DFT results

When the neutral point defect Zr_Ta in rhombohedral ZrTaC2 [R-3m, #166] (28-atom cell, from the pure elements) is calculated with GGA-PBEsol, the formation energy E_f is -0.36 eV.

We ran DFT-LDA on the neutral point defect Vac_N (next to 3 Hf and 3 Ti) in monoclinic Ti2HfCN2 [Cm, #8] (under -1.5% of biaxial strain in the (11-20) plane, 24-atom cell, from the pure elements) (remark: doubtful: it includes the strain energy of another functional's geometry) and found that its formation energy E_f is 3.52 eV.

We ran rev-vdW-DF2 on the neutral point defect Xe_i in SiS2-type BeBr2 (30-atom cell, Be-rich) and found that its formation energy E_f is 2.19 eV.

We ran GGA-PBE on the neutral point defect Si_i in monoclinic ordered Ge0.2Si0.8 [C2, #5] (30-atom cell, Ge-rich) (remark: doubtful: it includes the strain energy of another functional's geometry) and found that its formation energy E_f is 4.06 eV.

When a neutral Se vacancy in Ge4S2SeTe [Pm] (32-atom cell, from the pure elements) is calculated with DFT-LDA (remark: doubtful: it includes the strain energy of another functional's geometry), the formation energy E_f is 2.40 eV.

When the neutral point defect Vac_Sr in orthorhombic SrCaAsI [Pmm2, #25] (32-atom cell, from the pure elements) is calculated with r²SCAN+D4 (remark: doubtful: it includes the strain energy of another functional's geometry), the formation energy E_f is 3.39 eV.

We ran GGA-PBEsol on a neutral O vacancy (site 4 of 4) in Na2GaAlO4 [Pc] (32-atom cell, from the pure elements) and found that its formation energy E_f is 4.36 eV.

We ran PBE+D3(BJ) on a neutral S-on-Ag antisite in Na3AgS2 [Ibam] (24-atom cell, from the pure elements) (remark: doubtful: it includes the strain energy of another functional's geometry) and found that its formation energy E_f is 0.91 eV.

We ran GGA-PBEsol on a neutral Si-on-W antisite (next to 10 Si) in W2MoGe2Si4 [Cm] (27-atom cell, from the pure elements) and found that its formation energy E_f is 4.65 eV.

We ran PBE+D3 on the neutral point defect Vac_As (next to 4 Ga) in monoclinic Ga2Al2P3As [Pm, #6] (32-atom cell, from the pure elements) (remark: doubtful: it includes the strain energy of another functional's geometry) and found that its formation energy E_f is 2.89 eV.

When the neutral point defect P_i in orthorhombic MoP [Amm2, #38] (under +2% of biaxial strain in the (10-10) plane, 32-atom cell, P-rich) is calculated with MACE-MPA-0 (machine-learned potential), the formation energy E_f is 3.03 eV.

When a neutral In vacancy in ScInAl2O6 [R3] (40-atom cell, from the pure elements) is calculated with SevenNet-0 (machine-learned potential), the formation energy E_f is 7.15 eV.

When the neutral point defect Ni_Y in half-Heusler YNiBi (24-atom cell, from the pure elements) is calculated with PET-OMat-S (machine-learned potential), the formation energy E_f is 3.85 eV.

When the neutral point defect Vac_Pt (site 2 of 2) in monoclinic Pt2Ni2GeSi3 [Pm, #6] (32-atom cell, from the pure elements) is calculated with GGA-PBEsol, the formation energy E_f is 2.04 eV.

We ran DFT-LDA on a neutral Al vacancy (site 1 of 2) in Ga2AlAs3 [P1] (24-atom cell, from the pure elements) (remark: doubtful: it includes the strain energy of another functional's geometry) and found that its formation energy E_f is 3.87 eV.

We ran MACE-MPA-0 (machine-learned potential) on the neutral point defect Vac_Co in tetragonal KCoMnAs2 [I-4m2, #119] (25-atom cell, from the pure elements) and found that its formation energy E_f is 1.22 eV.

When the neutral point defect Vac_Al (site 2 of 2) in monoclinic Al4C3 [C2/m, #12] (under +1.2% of biaxial strain in the (11-20) plane, 28-atom cell, Al-rich) is calculated with MACE-MPA-0 (machine-learned potential), the formation energy E_f is 3.65 eV.

We ran PET-OMat-S (machine-learned potential) on the neutral point defect Vac_Sc in zinc-blende ScN (32-atom cell, N-rich) and found that its formation energy E_f is 5.91 eV.

We ran r²SCAN on the neutral point defect Vac_O (site 1 of 3) in orthorhombic Ta2O5 [Cmmm, #65] (28-atom cell, Ta-rich) and found that its formation energy E_f is 1.94 eV.

When the neutral point defect Vac_Ca in cubic Ca6BiSiN2 [Fm-3m, #225] (40-atom cell, from the pure elements) is calculated with r²SCAN, the formation energy E_f is 4.20 eV.

When a neutral O vacancy (site 1 of 6) in Ba2SrTi3O9 [Amm2] (30-atom cell, from the pure elements) is calculated with r²SCAN (remark: doubtful: it includes the strain energy of another functional's geometry), the formation energy E_f is 5.78 eV.

We ran DFT-LDA on the neutral point defect Sb_i in monoclinic Zr4GeSb7 [Pm, #6] (24-atom cell, from the pure elements) (remark: doubtful: it includes the strain energy of another functional's geometry) and found that its formation energy E_f is 4.38 eV.

We ran GGA-PBEsol on the neutral point defect Hf_i in tetragonal BaHfO2S [P4mm, #99] (30-atom cell, from the pure elements) (remark: doubtful) and found that its formation energy E_f is 2.72 eV.

When the neutral point defect Vac_Ru in rhombohedral BiRuO3 [R3c, #161] (30-atom cell, from the pure elements) is calculated with PET-OMAD-S (machine-learned potential), the formation energy E_f is -0.70 eV.